Calculated properties

Crystal, Case, Functional, Remark, ⁷¹Ga NMR quadrupolar coupling parameter C_Q [MHz]
reduced-density amorphous InGaZnO4 (ρ = 5.24 g cm⁻³), "Ga atom (bonded to 4 O at 1.82 to 1.90 Å), defect-free, quenched sample 4", HSE06 on r2SCAN geometries, "such values missed their lab check; a learned potential made the glass; the sign means little, as η is near 1", -9.6